First-principles data

a collision-limit estimate on r²SCAN-D4//PBE0-D3(BJ) run on gas-phase reaction La(tBu)3 → La(tBu)2 + tBu (remark: not checked against measurements) finished: log10 of an upper bound on the high-pressure rate constant in s⁻¹ at 200 °C = -2.8, log10 of an upper bound on the high-pressure rate constant in s⁻¹ at 300 °C = 1.2, log10 of an upper bound on the high-pressure rate constant in s⁻¹ at 400 °C = 4.0
a collision-limit estimate on r²SCAN-D4//PBE0-D3(BJ) run on gas-phase reaction AsMe2F → AsMe2 + F (remark: not checked against measurements) finished: log10 of an upper bound on the high-pressure rate constant in s⁻¹ at 200 °C = -32.5, log10 of an upper bound on the high-pressure rate constant in s⁻¹ at 300 °C = -23.9, log10 of an upper bound on the high-pressure rate constant in s⁻¹ at 400 °C = -17.9
a collision-limit estimate on CCSD(T)//PBE0-D3(BJ) run on gas-phase reaction ZrCl3(OEt) → ZrCl3 + OEt (remark: not checked against measurements) finished: log10 of an upper bound on the high-pressure rate constant in s⁻¹ at 200 °C = -35.5, log10 of an upper bound on the high-pressure rate constant in s⁻¹ at 300 °C = -26.0, log10 of an upper bound on the high-pressure rate constant in s⁻¹ at 400 °C = -19.3
a collision-limit estimate on ωB97M-V//PBE0-D3(BJ) run on gas-phase reaction [BeMe2]2 → 2 BeMe2 (remark: not checked against measurements) finished: log10 of an upper bound on the high-pressure rate constant in s⁻¹ at 200 °C = 10.6, log10 of an upper bound on the high-pressure rate constant in s⁻¹ at 300 °C = 11.8, log10 of an upper bound on the high-pressure rate constant in s⁻¹ at 400 °C = 12.7
a collision-limit estimate on PBE0-D3(BJ) run on gas-phase reaction Mo(NtBu)2Me2 → Mo(NtBu)2Me + Me (remark: not checked against measurements) finished: log10 of an upper bound on the high-pressure rate constant in s⁻¹ at 200 °C = -13.0, log10 of an upper bound on the high-pressure rate constant in s⁻¹ at 300 °C = -7.5, log10 of an upper bound on the high-pressure rate constant in s⁻¹ at 400 °C = -3.6
a collision-limit estimate on ωB97M(2)//PBE0-D3(BJ) run on gas-phase reaction Al(iPr)Cl2 → AlCl2 + iPr (remark: not checked against measurements) finished: log10 of an upper bound on the high-pressure rate constant in s⁻¹ at 200 °C = -15.1, log10 of an upper bound on the high-pressure rate constant in s⁻¹ at 300 °C = -9.1, log10 of an upper bound on the high-pressure rate constant in s⁻¹ at 400 °C = -4.9
a collision-limit estimate on CCSD(T)//PBE0-D3(BJ) run on gas-phase reaction SiF3(OMe) → SiF2(OMe) + F (remark: not checked against measurements) finished: log10 of an upper bound on the high-pressure rate constant in s⁻¹ at 200 °C = -58.0, log10 of an upper bound on the high-pressure rate constant in s⁻¹ at 300 °C = -44.7, log10 of an upper bound on the high-pressure rate constant in s⁻¹ at 400 °C = -35.4
a collision-limit estimate on ωB97M-V//PBE0-D3(BJ) run on gas-phase reaction Mg(triaz)2 → Mg(triaz) + triaz, triaz: 1,3-diisopropyltriazenido (remark: not checked against measurements) finished: log10 of an upper bound on the high-pressure rate constant in s⁻¹ at 200 °C = -27.3, log10 of an upper bound on the high-pressure rate constant in s⁻¹ at 300 °C = -18.8, log10 of an upper bound on the high-pressure rate constant in s⁻¹ at 400 °C = -12.8